Computed values

AgLi2PSe4 (space group #121) by HSE → mean atomic volume 23 Å³/atom
Ga5In3N7As (space group #156) by rVV10 → formation energy per atom -0.1 eV per atom
Mn4CuC2As (space group #187) by BEEF-vdW → mean atomic volume 11 Å³/atom
La8Al2Sb2SeS3 (space group #12) by GGA-PBEsol → calculated electronic band gap 0.0 eV
Ti4Co3IrP4 (space group #215) by RS-DDH → calculated lowest direct bandgap 1.348 eV, median energy of optical excitations 3.840 eV
Cu2C3S3 (space group #2), at 9 GPa by r²SCAN → calculated density 4.353 g cm⁻³, average nearest-neighbor distance ⟨d_NN⟩ 1.732 angstrom, minimum first-shell coordination distance d_min of S 1.724 angstrom, longest S–neighbour distance in the first coordination sphere 1.734 angstrom, relative volume change -15.95 %
CuNiO2 (space group #12), up-up-down magnetic order by GGA-PBEsol → average nearest-neighbor distance ⟨d_NN⟩ 1.974 angstrom
Ti2CN (space group #12) by GGA-PBEsol → mean atomic volume 10 Å³/atom
Ba2MnZnO2SeS (space group P3m1), spins alternating (0001) planes by HSE → magnetic moment 0.0 Bohr magnetons per atom
GeSb4Se7 (space group #164) by PBE0-1/3 (remark: doubtful) → calculated electronic band gap 1.2 eV
C30H18 (space group #14), at 6 GPa by LDA → electron effective mass 1.34 m_e
CsRbNa2Cd2O4 (space group C2), +2.4% biaxial strain in the (001) plane by GGA-PBEsol → electron effective mass 0.30 m_e
LuCuO2 (space group #166), -0.8% [1-100] uniaxial strain by HSE → calculated electronic band gap 3.8 eV
MoCr2InB4 (space group #47) by PET-OMat-S (machine-learned potential) → formation energy per atom -0.2 eV per atom
Mn2IrRh2PtAl2 (space group #82) by SevenNet-l3i5 (machine-learned potential) → Voigt–Reuss–Hill shear modulus 47.09 GPa, aggregate Young's modulus Y (VRH) 130.6 GPa, Γ-point frequency of the computational cell's topmost phonon branch 318.3 cm⁻¹, total energy minus that of the P-4m2 configuration in which 100% of pairs are unlike 12.65 meV atom⁻¹, Hill-averaged Poisson ratio 0.386
LaBi2 (space group #65) by GGA-PBEsol → mean density of states in a window of roughly ±0.2 eV centred on E_F 0.525 states/eV per atom